{"compound": "wurtzite GaN", "system": "Mg–vacancy defect pair (Mg_Ga–V_N), net spin 1 μB at charge +1 and 0 μB at charge 0", "method": "r2SCAN + one-dimensional multiphonon theory with HSE06 coupling", "remark": "one charge is never the lowest (negative U); such values missed their lab check badly, and real capture can be far faster", "σp (direct multiphonon, 300 K, q = 0) [cm²]": 1.2e-16}
{"compound": "4H-SiC", "space_group": "P63mc", "system": "P on C's site next to interstitial H, on the quasi-cubic site of C, net spin 0 μB at charge +2 and 1 μB at charge +1, in a metastable form at charge +1", "method": "DD-r2SCAN + one-dimensional multiphonon theory with HSE06 coupling", "remark": "one charge is never the lowest (negative U); it has rearranged away from the named sites; the pair isn't bound at some charges; from an extrapolated curve; near or past the s-wave limit, so it only shows fast capture; such values missed their lab check badly, and real capture can be far faster", "electron capture cross section by direct multiphonon emission at 300 K for the defect in charge state +2 [cm²]": 7.4e-13}
{"compound": "corundum (Al₂O₃)", "system": "F–vacancy defect pair (F_O–V_O), net spin 0 μB at charge +3 and 1 μB at charge +2, in a metastable form at charge +2", "method": "r2SCAN + one-dimensional multiphonon theory with HSE06 coupling", "remark": "the pair isn't bound at some charges; from an extrapolated curve; other routes probably dominate; such values missed their lab check badly, and real capture can be far faster", "electron capture cross section by direct multiphonon emission at 300 K for the defect in charge state +3 [cm²]": 2.6e-21}